Calculated properties

rubidium silver gold sulfide (RbAg₂AuS₂) [C2/c, No. 15] / DFT (r2SCAN) / hole conductivity effective mass (directional harmonic mean) 0.547 m₀ / ΔE relative to the C2/m ordered structure (67% unlike pairs) 0.604 meV atom⁻¹
C₆H₄BCl₃N₂Se [C2/m, No. 12], under 4.5 GPa pressure / TASK (remark: doubtful) / hole conductivity effective mass (directional harmonic mean) 1.857 m₀
C₁₂H₁₄N₄O₂ [P2₁/c, No. 14], under 6 GPa pressure / r2SCAN+D3(BJ) (remark: doubtful) / hole conductivity effective mass (directional harmonic mean) 5.729 m₀
Xe [Im-3m], +2.4% shear strain between [001] and [110] / rVV10 (remark: doubtful) / hole conductivity effective mass (directional harmonic mean) 1.183 m₀
C₂Cl₄N₃P [Cmcm, No. 63], under 0.5 GPa pressure / r2SCAN+rVV10 / hole conductivity effective mass (directional harmonic mean) 1.657 m₀
CdZn₃Se₂Te₂ [Pmm2, No. 25] / optB88-vdW / hole conductivity effective mass (directional harmonic mean) 0.160 m₀
Cl [I4̄3m, No. 217] / r2SCAN+D3(BJ) / hole conductivity effective mass (directional harmonic mean) 2.187 m₀
Cu2TiSe2Te [Imm2], +1.5% biaxial strain in the (001) plane / DFT (r2SCAN) / hole conductivity effective mass (directional harmonic mean) 0.595 m₀ / elastic strain energy 1.881 meV atom⁻¹ / mean in-plane normal stress in the tension-positive convention 0.899 GPa
2H delafossite InAgO₂ / r2SCAN-L (remark: doubtful) / hole conductivity effective mass (directional harmonic mean) 2.699 m₀
C₆HBr₂N₃O₆ [C2, No. 5], under 1.5 GPa pressure / DFT (r2SCAN) (remark: doubtful) / hole conductivity effective mass (directional harmonic mean) 3.099 m₀
Na₂AuBi₃ZrS₈ [C2/m, No. 12] / DFT (r2SCAN) / hole conductivity effective mass (directional harmonic mean) 0.347 m₀
Cd2Zn3Se5 [I-4m2], +3.6% biaxial strain in the (001) plane / DFT (PBEsol) / hole conductivity effective mass (directional harmonic mean) 0.178 m₀ / elastic strain energy 11.28 meV atom⁻¹ / mean in-plane normal stress in the tension-positive convention 1.989 GPa
Al6GaP4As3 [R3m], -0.8% biaxial strain in the (0001) plane / DFT (r2SCAN) / hole conductivity effective mass (directional harmonic mean) 0.318 m₀ / elastic strain energy 1.700 meV atom⁻¹ / mean in-plane normal stress in the tension-positive convention -1.576 GPa
strontium lead tin sulfide (Sr₄PbSnS₆) [C2/m, No. 12] / EV93 (remark: doubtful) / hole conductivity effective mass (directional harmonic mean) 0.487 m₀
S [P3₂21, No. 154], ε_biax = +4.5% in the (112̄0) plane / DFT (r2SCAN) / hole conductivity effective mass (directional harmonic mean) 1.468 m₀
LaHfPO6 [P312] / DFT (r2SCAN) / hole conductivity effective mass (directional harmonic mean) 1.198 m₀ / Hill-averaged shear modulus GH 66.18 GPa / Young's modulus E in the Hill approximation 175.3 GPa / elastic tensor component C11 317.4 GPa / elastic tensor component C12 162.1 GPa